DFT results

DFT-LDA run on Cl6 Cs1 Re1 (No. 148) (remark: doubtful: it includes the strain energy of another functional's geometry) finished: ΔHf = -1.29 eV/atom
HSE run on Ge (P43212), (100) surface, 11.9 Å film, hydrogen-capped finished: calculated band gap = 1.62 eV
OFR2 run on Cr1 Mn2 Si1 (No. 123) finished: electronic density of states near the Fermi level (within about 0.4 eV) = 0.711 states/eV per atom
r²SCAN run on Cl6 In1 K3 (No. 148), V_Cl^{0}, 30 atoms/cell finished: total magnetization of the cell = 1 μ_B, largest local magnetic moment (spin contribution) = 0.296 μ_B
DFT-LDA run on ZrTiAs2Te2 (Imm2), (100) surface, 7.2 Å film finished: calculated band gap = 0.00 eV
r²SCAN run on Al2 Cu1 Li1 Se4 (No. 121), Ga_Al, substitution level 1/8 finished: a-axis lattice constant = 5.519 Å, c lattice constant = 11.62 Å, avg. dopant–NN distance (4 neighbors) = 2.435 Å, change in average atomic volume = 0.124 %
GAM run on Ge4Se3Te (Pm) finished: calculated widest gap in the density of states around EF = 0.707 eV, calculated gap between the highest occupied and lowest unoccupied levels = 0.707 eV
SevenNet-0 (machine-learned potential) run on Ag2 La2 O5 (No. 12) finished: ΔHf = -1.95 eV/atom
vdW-DF3-opt1 run on Au6 Cu3 In4 Pd3 (No. 69) (remark: doubtful) finished: electronic density of states near the Fermi level (within about 0.4 eV) = 0.355 states/eV per atom
r2SCAN+D3(BJ) run on InAl7N8 (Pm) finished: calculated widest gap in the density of states around EF = 3.207 eV, calculated gap between the highest occupied and lowest unoccupied levels = 3.207 eV
r²SCAN run on Mg6 Pd5 Sn1 (010) (No. 71), d_slab = 10.0 Å finished: electronic density of states near the Fermi level (within about 0.2 eV) = 0.338 states/eV per atom
GGA-PBEsol run on Ag2 Na1 S6 Tl3 (No. 12) finished: mean Ag–neighbor distance (6 nearest neighbors) = 2.686 Å, mean Na–neighbor distance (6 nearest neighbors) = 2.801 Å
TASK run on Ag2 Hg1 S2 Se2 Sn1 (No. 5), Cl_Se, substitution level 1/8 finished: calculated widest gap in the density of states around EF = 0.514 eV, calculated gap between the highest occupied and lowest unoccupied levels = 0.000 eV
PBEsol+DMFT run on Ag1 Co1 Cu4 (No. 99) finished: largest local d moment surviving at long times in the paramagnet = 1.372 μ_B, largest instantaneous d-shell moment m_inst = 1.747 μ_B, mass enhancement m*/m = 4.441
rev-vdW-DF2 run on As3Se4 (R-3m), sheet, 1 layer finished: workfunction = 4.67 eV
GW (G0W0@r2SCAN) run on Br1 Cl3 W1 (No. 12), I_Cl (2-fold site), x_I = 16.7% finished: calculated widest gap in the density of states around EF = 1.154 eV, calculated gap between the highest occupied and lowest unoccupied levels = 1.140 eV